DFT results

Crystal & Symmetry & Functional & Remark & Energy relative to the F-43m ordering [meV atom⁻¹] \\
\hline
tetragonal AlAgPdHf & P-42m & r2SCAN & doubtful & 3.709 \\